First-principles data

Within r2SCAN+rVV10//rev-vdW-DF2, Rh(CH₂CHCH)(CO)₂_ads on rhodium (211) (remark: the same calculation in rev-vdW-DF2 missed its lab check; the slab's lower magnetic state isn't used) is found to have a formation energy w.r.t. Rh(s) + CH₄(g) + H₂O(g) + H₂(g) of 4.25 eV.
a vacancy of Ta in amorphous TaN (mean over sites) was studied in PBEsol on r2SCAN geometries (remark: not checked against measurements; a learned potential made the glass; sites were chosen for an easy hop of the host's atom), where its E_form with bulk Ta as the reference equals 2.39 eV.
Within RPBE//rev-vdW-DF2, CH3CH2CH2C adsorbed on Si-terminated Mo3Si(110) (remark: the same calculation in rev-vdW-DF2 missed its lab check) is found to have a ΔE_form (ref. CH₄(g) and H₂(g)) of 4.08 eV.
V_Si near the SiO₂/Si(001) interface, model 3 (on the Si side, 3.3 Å from interface 2, site with 4 Si nearest neighbors, Fermi level at the Si valence band maximum, Si reservoir) was studied in HSE06 (remark: one site in one model; the defect moves or rebonds away from this site; a nearby site is lower; not checked against measurements), where its formation energy for a defect charge of +1 equals 2.38 eV.
Cl on O's site in amorphous In-Ga oxide (In:Ga = 1:2) (at an O site originally bonded to Ga at 1.84 Å, Ga at 1.88 Å, In at 2.17 Å, Fermi level at the conduction band minimum, against ½Cl2 and ½O2) was studied in r2SCAN (remark: a learned potential made the glass; not checked against measurements; one site in one model; in a larger cell the conduction band may take its electrons; includes a lasting rearrangement of the glass), where its energy of formation for charge state -1 equals 3.86 eV.
interstitial O in amorphous InGaZnO4 (at a site where it rests at charge 0 as a peroxide ion, with O bonded to In at 2.24 Å, In at 2.25 Å, In at 2.30 Å, and O bonded to Ga at 2.09 Å, Ga at 2.32 Å, Fermi level at the conduction band minimum, against ½O2) was studied in HISS (remark: a learned potential made the glass; not checked against measurements, and a related check on crystals missed; a single hole may be bound too weakly; one site in one model), where its energy of formation for charge state -1 equals -0.40 eV.
Within optB88-vdW//rev-vdW-DF2, atomic H adsorbed on Si-terminated tetragonal MoSi2(112) precovered with 9.7 Si per nm² (1.24 nm² cell) (remark: the same calculation in rev-vdW-DF2 missed its lab check on clean surfaces; the surface itself rearranges; the layer has a lower arrangement that the search missed) is found to have a formation energy relative to H₂(g) of -0.57 eV and a weakening of adsorption relative to the clean surface (positive if weaker) of -0.03 eV.
an interstitial N2 molecule in amorphous In-Ga-Zn oxide (In:Ga:Zn = 5:1:3) (at a site beside a void where it rests at charge 0 as an N2 molecule, with N bonded to no metal, and N bonded to Zn at 2.40 Å, Fermi level at the conduction band minimum, against N2 gas) was studied in HISS (remark: a learned potential made the glass; not checked against measurements; without dispersion; one site in one model), where its energy of formation for charge state 0 equals 1.77 eV.
CH₃NH surface species on a CoSi₂(111) slab with silicon termination was studied in optB88-vdW//rev-vdW-DF2 (remark: the same calculation in rev-vdW-DF2 missed its lab check), where its formation energy referenced to gas-phase CH₄, NH₃ and H₂ equals -0.03 eV.
missing O atom near the interface of amorphous Al₂O₃ with amorphous InGaZn₄O₇ (z = 0.2 Å into a-InGaZn₄O₇ (z = 0 at interface 2), bonding neighbors: 1 Al, 1 In, 1 Zn, EF = 0 at the a-InGaZn₄O₇ VBM, O₂ molecules as chemical potential reference) was studied in r2SCAN (remark: one site in one model; a lower structure may be missing; not checked against measurements), where its formation energy for a defect charge of +2 equals 1.12 eV.
Within rev-vdW-DF2, Pt(cyclo[CCHCHCHCH])(CH3)3 adsorbed on Si-terminated PtSi(011) (axes b < a < c) (remark: this method missed its lab check) is found to have a formation energy referenced to solid Pt and gas-phase CH₄ and H₂ of 7.60 eV.
Within HISS, a Ge monovacancy in the vicinity of the Si₀.₇₅Ge₀.₂₅(001)/SiO₂ interface with Si₀.₇₅Ge₀.₂₅ epitaxially strained to Si (0.5 Å into the Si0.75Ge0.25 from interface 1, at a site bonded to 1 Ge + 3 Si, Fermi level at the VBM of Si0.75Ge0.25, against Ge) (remark: one site in one model; includes a wider rearrangement of the stack; not checked against measurements) is found to have a formation energy for a defect charge of 0 of 0.66 eV.
Within optB88-vdW//rev-vdW-DF2, SiFI on Ni-terminated δ-Ni₂Si(100), indexed with b < a < c (remark: the same calculation in rev-vdW-DF2 missed its lab check; an adsorbate has partly split) is found to have a formation energy relative to HF(g), SiH₄(g), HI(g) and H₂(g) of -3.64 eV.
Within HSE06, interstitial H₂ in amorphous Ga-Zn-O (Ga:Zn = 1:1) (average over void-adjacent sites, EF = EC, referenced to gas-phase H₂) (remark: a learned potential made the glass; not checked against measurements) is found to have an energy of formation at charge 0 with H₂ remaining intact of 0.23 eV.
Within HSE06, F_i in a-In-Ga-Zn-O (In:Ga:Zn = 1:2:1) (mean across sites, EF at CBM, reservoir ½F₂) (remark: a learned potential made the glass; not checked against measurements) is found to have an energy of formation for charge state -1 of -3.22 eV.
cyclic surface species [CH(SiH)CHCHCHCH] on the Si termination of TaSi₂(101̄2) was studied in RPBE//rev-vdW-DF2 (remark: the same calculation in rev-vdW-DF2 missed its lab check), where its formation energy referenced to gas-phase SiH₄, CH₄ and H₂ equals 6.27 eV.